- Be2Zn3CdTe6 (P1): HSE06 hybrid DFT hole mass (harmonic mean over directions) 0.268 m_e, energy of mixing from BeCd2Te3 and BeZn2Te3 in the Cc structure 5.183 meV/atom
- CaCu2GeSe4 (I-42m): OFR2 hole mass (harmonic mean over directions) 0.735 m_e
- AlNaP2S6 (C2): r2SCAN+D3(BJ) hole mass (harmonic mean over directions) 1.360 m_e, highest zone-centre vibration of the computed cell 572.3 cm⁻¹
- Cd2PbSe2Te2Zn (Cm): HSE06 hybrid DFT hole mass (harmonic mean over directions) 0.490 m_e, energy of mixing from PbCd3Se2Te2 and PbZn3Se2Te2 in the Cm structure -6.640 meV/atom
- Hg3PbSe4 (P-43m): GAM hole mass (harmonic mean over directions) 1.522 m_e, shear modulus (Hill average) 6.15 GPa, Young's modulus (Hill average) 17.31 GPa, highest zone-centre vibration of the computed cell 133.7 cm⁻¹, energy of mixing from HgSe and PbSe in the F-43m structure 21.71 meV/atom, Poisson's ratio (Hill average) 0.406
- LiPtSnY (F-43m): DFT (PBEsol) hole mass (harmonic mean over directions) 0.266 m_e, shear modulus (Hill average) 57.09 GPa, Young's modulus (Hill average) 144.9 GPa, elastic constant C11 155.0 GPa, elastic constant C12 79.58 GPa
- AlGaPbS4 (P4/nbm): vdW-DF3-opt1 hole mass (harmonic mean over directions) 0.426 m_e
- CrAlS3 (Cmc21): HLE17 hole mass (harmonic mean over directions) 1.119 m_e, largest spin moment on one atom 3.371 μB
- AlLa2O6Sc (R-3): EV93 (remark: doubtful) hole mass (harmonic mean over directions) 1.095 m_e
- Mg2SiTe4 (I-42m): GLLB-SC (remark: doubtful) hole mass (harmonic mean over directions) 1.011 m_e
- Cd5S4Se2Zn (Cm): AM05 hole mass (harmonic mean over directions) 0.321 m_e
- LiCu2Rh3S6 (R-3): r2SCAN meta-GGA hole mass (harmonic mean over directions) 0.589 m_e, highest zone-centre vibration of the computed cell 379.5 cm⁻¹
- Sr2ZrTiO6 (Pm): DFT (PBEsol) hole mass (harmonic mean over directions) 2.898 m_e, shear modulus (Hill average) 31.71 GPa, Young's modulus (Hill average) 83.69 GPa, highest zone-centre vibration of the computed cell 824.5 cm⁻¹, energy of mixing from SrTiO3 and SrZrO3 in the P21/m structure 7.616 meV/atom, Poisson's ratio (Hill average) 0.320
- Al6AsP5 (P3m1): r2SCAN meta-GGA hole mass (harmonic mean over directions) 0.411 m_e
- NaSScSe (P3m1): r2SCAN meta-GGA (remark: doubtful) hole mass (harmonic mean over directions) 0.486 m_e
- ordered ZnSe0.25Te0.75 (R3m): r2SCAN meta-GGA hole mass (harmonic mean over directions) 0.244 m_e